Simulation summary

TiGeSe in P4/nmm, tetragonal by r2SCAN meta-GGA -> theoretical density 6.461 g/cc, mean NN distance 2.652 Å, unit-cell parameter a 3.601 Å, unit-cell parameter c 7.906 Å, average Ti-site bond length (9 nearest neighbors) 2.739 Å
NaLiZnO2 in P3m1, trigonal, under uniaxial strain of -2.4% in the [0001] direction by r2SCAN meta-GGA -> electron effective mass m* 0.31 m_e
Ru3In2B2 in Cmmm by GGA-PBEsol (remark: without LO-TO splitting) -> maximum zone-center phonon frequency (no LO-TO splitting) 802 cm^-1
AgCuFe2O4 in P-6m2, hexagonal by HSE06 hybrid DFT -> theoretical band-gap energy 1.62 eV
La3Pd2Ge4 in C2/m, -1% uniaxial strain along [010] by MACE-MPA-0 (machine-learned potential) -> E_strain 0.615 meV atom⁻¹, σ_uniaxial (tensile > 0) -0.819 GPa
Ti10Mn8FeCo in I4/mmm, tetragonal by MACE-MPA-0 (machine-learned potential) -> G_VRH 72.70 GPa, modulus of elasticity (Hill average) 190.9 GPa, elastic stiffness c11 261.5 GPa, elastic stiffness c12 152.4 GPa, elastic stiffness c13 97.80 GPa, elastic stiffness c33 309.6 GPa
AgInVF6 in F-43m, cubic by SCAN -> DOS within ~0.2 eV of EF 0.907 states/eV per atom, near-EF spin polarization 100 %, largest atomic spin magnetic moment 1.028 μ_B
Na2ScCoO4 in P2/m, monoclinic by r2SCAN meta-GGA -> theoretical density 4.246 g/cc, mean NN distance 2.095 Å, unit-cell parameter a 5.159 Å, length of lattice vector b 3.036 Å, unit-cell parameter c 5.629 Å, β (conventional cell) 108.4 degrees
ordered NbW0.5Mo0.5 in Fm-3m, cubic by SevenNet-l3i5 (machine-learned potential) -> average volume per atom 17.1 Å³ per atom
CaGe2S3 in P-3m1, trigonal by HSE06 hybrid DFT -> theoretical density 3.689 g/cc, mean NN distance 2.750 Å, unit-cell parameter a 3.906 Å, unit-cell parameter c 9.588 Å, average Ge-site bond length (6 nearest neighbors) 2.739 Å
C9H7P3 in P-1, triclinic by HSE06+D3(BJ) -> theoretical band-gap energy 1.62 eV
KOsOCl4 in C2/m, monoclinic, under uniaxial strain of -1.6% in the [010] direction by r²SCAN+D3(BJ) -> average volume per atom 21.9 Å³ per atom
BaLaFeSnO6 in Pc by r²SCAN+rVV10 (remark: not the ground state) -> net magnetization 0.50 μ_B/atom
CdSe in Fm-3m, +5.4% shear strain between [110] and [001] by PET-MAD-S 1.6 (machine-learned potential) -> E_strain 6.052 meV atom⁻¹, shear stress τ 1.572 GPa
Ca2PtO4 in Cmmm, orthorhombic by WC (remark: doubtful: it includes the strain energy of another functional's geometry) -> formation energy from the elements -2.07 eV atom⁻¹
CaOsPtSi2 in I-4m2, tetragonal by SevenNet-l3i5 (machine-learned potential) -> average volume per atom 17.3 Å³ per atom
Tl2MnSiS4 in I-42m, tetragonal, using the Tl2MnSiSe4 cell parameters by WC -> net magnetization 0.00 μ_B/atom
WMo2Si2C5 in R3m, rhombohedral by PET-OMAD-S (machine-learned potential) -> lowest ω_opt(Γ) (< 0 if imaginary) 55.52 cm^-1
BaBiTe2F in C2/m, monoclinic by optB88-vdW -> average volume per atom 33.4 Å³ per atom
Bi2CN2O2 in P-3m1, -1.2% biaxial strain in the (10-10) plane by PET-OMat-S (machine-learned potential) -> E_strain 1.842 meV atom⁻¹, mean in-plane stress (negative in compression) -1.577 GPa
Ti4Mn2Ir4NiPtAl4 in I-42m, on the lattice of Hf4Mn2Ir4NiPtAl4 by HSE03 -> theoretical band-gap energy 0.00 eV
Fe3PtNi4 in Pmmm, orthorhombic, under uniaxial strain of +0.5% in the [100] direction by PET-OMat-S (machine-learned potential) -> average volume per atom 11.9 Å³ per atom
Pb2CaNSb in P4/mmm, tetragonal by HSE06 hybrid DFT (remark: doubtful: it includes the strain energy of another functional's geometry) -> formation energy from the elements -0.08 eV atom⁻¹
Y2Ir6Al3B in P-6m2, hexagonal by DFT-LDA -> theoretical band-gap energy 0.00 eV